When an atomically thin sheet of HfZrNbSe6 is calculated with revPBE, the work function is 5.03 eV.

We ran GGA-PBEsol on an atomically thin sheet of TiSSe (+3% uniaxial strain in its plane, at right angles to a shortest lattice vector) and found that its work function is 5.48 eV.

We ran GGA-PBEsol on an atomically thin sheet of MoReS4 and found that its work function is 4.50 eV.

We ran PBEsol+SOC on a sheet of ReSTe (remark: doubtful) and found that its work function is 4.68 eV.

When an atomically thin sheet of CoCrS2Br2 is calculated with optB86b-vdW (remark: doubtful), the work function is 5.69 eV.

When an atomically thin sheet of NbS2 is calculated with r²SCAN, the work function is 6.23 eV.

We ran GGA-PBE on an atomically thin sheet of ZrTi3Te4P2 (+4.5% biaxial strain in its plane) and found that its work function is 5.15 eV.

When an atomically thin sheet of CuAlPBr (+1% biaxial strain in its plane) is calculated with GGA-PBE (remark: doubtful), the work function is 4.50 eV.

When an atomically thin sheet of CuO is calculated with GGA-PBE, the work function is 4.93 eV.

When a sheet of WTaTe4 (+1.5% biaxial strain in its plane) is calculated with RPBE, the work function is 4.77 eV.

When a sheet of SnSeTe is calculated with GGA-PBE (remark: doubtful), the work function is 5.02 eV.

We ran HSE06 on an atomically thin sheet of TiSeTe (remark: doubtful: this k-mesh is coarse for a metal) and found that its work function is 4.70 eV.